First-principles data

TcIr3 (P63/mmc), (0001) surface | DFT (r2SCAN) | work function: 5.42 eV
intermetallic Sc3AgGa2(10-10) slab (No. 164) | DFT (r2SCAN) | work function: 3.55 eV
potassium strontium nitride (KSrN4) (No. 12), (111)-oriented surface | r2SCAN+rVV10 | work function: 1.53 eV
Y4MgIr (F-43m), (110) surface | DFT (r2SCAN) | work function: 3.26 eV
molybdenum palladium nitride (Mo3Pd2N) (No. 213), (100)-oriented surface | DFT (r2SCAN) | work function: 4.32 eV
intermetallic ReOs3(111) slab (No. 221) | DFT (r2SCAN) | work function: 5.20 eV
palladium boride (Pd3B) (No. 12), (11-1)-oriented surface | DFT (r2SCAN) | work function: 4.63 eV
vanadium boride (V2B) (No. 140), (211)-oriented surface | DFT (r2SCAN) | work function: 4.55 eV